First-principles data

scalar-relativistic r2SCAN predicts that an isolated pair of neutral Hf and Au atoms (lowest electronic state found, relative to the separate atoms) (remark: not checked against measurements; lacks spin-orbit coupling, which matters here) has a potential energy of interaction with the atoms 1.1 Å apart of 183.1 eV, a potential energy of interaction with the atoms 1.2 Å apart of 114.4 eV, a potential energy of interaction with the atoms 1.3 Å apart of 71.97 eV, a potential energy of interaction with the atoms 1.4 Å apart of 45.11 eV, a potential energy of interaction with the atoms 1.5 Å apart of 27.97 eV and a potential energy of interaction with the atoms 1.6 Å apart of 16.95 eV.